Compound, System, Method, Remark, Result
one Cu atom on free-standing monolayer 1H-MoS2 with O substituting both S atoms of one column, at the transition state for passing through, r²SCAN+rVV10, -, normal distance to the central plane of the 2D layer 0.00 Å; Cu Bader charge 0.28 e; atomic moment of copper by Hirshfeld analysis 0.07 μB; spin moment of the whole cell (N↑ − N↓) 1 μB; closest Cu–S distance 2.19 Å; closest Cu–Mo distance 2.36 Å
single Sc atom on free-standing pristine h-BN monolayer, at the transition state for passing through, r²SCAN+rVV10, -, normal distance to the central plane of the 2D layer 0.09 Å; Sc Bader charge 1.74 e; atomic moment of scandium by Hirshfeld analysis 0.05 μB; spin moment of the whole cell (N↑ − N↓) 1 μB; closest Sc–N distance 1.97 Å; closest Sc–B distance 2.14 Å
single Na atom on freestanding 1H-phase MoS2 monolayer with two S vacancies on opposite faces at nearest sites, where it lands, r²SCAN+rVV10, this method missed its lab check, normal distance to the central plane of the 2D layer 2.86 Å
one V atom on defect-free freestanding single-layer 1T-SnS2, where it lands, r²SCAN+rVV10, this method missed its lab check, normal distance to the central plane of the 2D layer 2.27 Å
"one potassium atom on an unsupported 1T-ZrS2 monolayer with two sulfur vacancies, one on each side, at the closest possible distance", at the transition state for passing through, r²SCAN+rVV10, -, normal distance to the central plane of the 2D layer 0.12 Å; K Bader charge 0.80 e; atomic moment of potassium by Hirshfeld analysis 0.01 μB; spin moment of the whole cell (N↑ − N↓) 1 μB; closest K–S distance 2.90 Å; closest K–Zr distance 3.38 Å
Cr adatom on free-standing 1H-MoTe2 monolayer with a Mo monovacancy, where it lands, r²SCAN+rVV10, this method missed its lab check, normal distance to the central plane of the 2D layer 2.73 Å
one Co atom on free-standing pristine monolayer h-BN, where it lands, r²SCAN+rVV10, this method missed its lab check, normal distance to the central plane of the 2D layer 1.83 Å
"single Li atom on defective monolayer h-BN (free-standing, single B vacancy)", where it lands, r²SCAN+rVV10, this method missed its lab check, normal distance to the central plane of the 2D layer 1.39 Å
"one sodium atom on an unsupported 1T-TiS2 monolayer with two sulfur vacancies, one on each side, at the closest possible distance", where it lands, r²SCAN+rVV10, this method missed its lab check, normal distance to the central plane of the 2D layer 2.86 Å
"one rhenium atom on an unsupported 1T-HfS2 monolayer with two sulfur vacancies, one on each side, at the closest possible distance", at the transition state for passing through, r²SCAN+rVV10, -, normal distance to the central plane of the 2D layer 0.05 Å; Re Bader charge -0.55 e; closest Re–S distance 2.40 Å; closest Re–Hf distance 2.43 Å; deformation energy of the sheet 1.90 eV
one Sc atom on free-standing graphene with a four-atom hole (one C and its three neighbours) whose 6 rim atoms each carry one H, where it lands, r²SCAN+rVV10, this method missed its lab check, normal distance to the central plane of the 2D layer 0.37 Å
lone ruthenium adatom on suspended monolayer 1H-MoSe2 with one Mo vacancy and its entire first Se coordination shell of six atoms also vacant, where it lands, r²SCAN+rVV10, this method missed its lab check, normal distance to the central plane of the 2D layer 0.41 Å
"single Sb atom on defective monolayer h-BN (free-standing, single B vacancy)", where it lands, r²SCAN+rVV10, this method missed its lab check, normal distance to the central plane of the 2D layer 1.44 Å
one Cd atom on defect-free freestanding single-layer 1T-SnS2, at the transition state for passing through, r²SCAN+rVV10, -, normal distance to the central plane of the 2D layer 2.08 Å; Cd Bader charge 0.89 e; atomic moment of cadmium by Hirshfeld analysis 0.00 μB; spin moment of the whole cell (N↑ − N↓) 0 μB; closest Cd–S distance 2.37 Å; deformation energy of the sheet 5.03 eV
one Li atom on free-standing monolayer 1H-MoSe2 with a vacancy of one Mo and all its six Se neighbours, at the transition state for passing through, r²SCAN+rVV10, the top is a crossing of two electronic states, normal distance to the central plane of the 2D layer 1.08 Å; Li Bader charge 0.90 e; atomic moment of lithium by Hirshfeld analysis 0.04 μB; spin moment of the whole cell (N↑ − N↓) 5 μB; closest Li–Mo distance 3.29 Å; deformation energy of the sheet 0.14 eV
one Hf atom on defect-free freestanding single-layer 1T-PtSe2, at the transition state for passing through, r²SCAN+rVV10, -, normal distance to the central plane of the 2D layer 0.00 Å; Hf Bader charge 1.98 e; atomic moment of hafnium by Hirshfeld analysis 0.00 μB; spin moment of the whole cell (N↑ − N↓) 0 μB; closest Hf–Pt distance 2.49 Å; closest Hf–Se distance 2.52 Å
"one tantalum atom on an unsupported, defect-free monolayer of 1H-WSe2", at its deepest site, r²SCAN+rVV10, a lower state that displaces an atom of the sheet isn't counted, normal distance to the central plane of the 2D layer 1.67 Å; Ta Bader charge 1.14 e; atomic moment of tantalum by Hirshfeld analysis 0.24 μB; spin moment of the whole cell (N↑ − N↓) 1 μB; closest Ta–W distance 2.42 Å; closest Ta–Se distance 2.42 Å
"one Pt atom on free-standing monolayer 1T-PtSe2 with two Se vacancies, one in each face and as close as they can be", at the transition state for passing through, r²SCAN+rVV10, -, normal distance to the central plane of the 2D layer 0.90 Å; Pt Bader charge -0.14 e; d_min(Pt-Pt) 2.45 Å; closest Pt–Se distance 2.57 Å; deformation energy of the sheet 1.03 eV
single sodium atom on free-standing graphene with a divacancy whose 4 rim carbons each carry one H, where it lands, r²SCAN+rVV10, this method missed its lab check, normal distance to the central plane of the 2D layer 2.15 Å
single In adatom on a free-standing pristine GaSe monolayer, at the transition state for passing through, r²SCAN+rVV10, -, normal distance to the central plane of the 2D layer 0.00 Å; In Bader charge 0.41 e; atomic moment of indium by Hirshfeld analysis 0.25 μB; spin moment of the whole cell (N↑ − N↓) 1 μB; closest In–Se distance 2.70 Å; closest In–Ga distance 2.71 Å
one Ti atom on free-standing pristine monolayer 1H-MoS2, where it lands, r²SCAN+rVV10, this method missed its lab check, normal distance to the central plane of the 2D layer 2.96 Å
"one tungsten atom on an unsupported, defect-free monolayer of 1H-MoSe2", where it lands, r²SCAN+rVV10, this method missed its lab check, normal distance to the central plane of the 2D layer 3.14 Å
one K atom on free-standing monolayer h-BN with a four-atom hole (one B and its three neighbours), where it lands, r²SCAN+rVV10, this method missed its lab check, normal distance to the central plane of the 2D layer 1.97 Å
one Zr atom on free-standing graphene with a divacancy whose 4 rim atoms are replaced by N and O in turn, at the transition state for passing through, r²SCAN+rVV10, -, normal distance to the central plane of the 2D layer 0.80 Å; Zr Bader charge 1.83 e; closest Zr–O distance 2.03 Å; closest Zr–N distance 2.08 Å; closest Zr–C distance 2.56 Å; deformation energy of the sheet 2.22 eV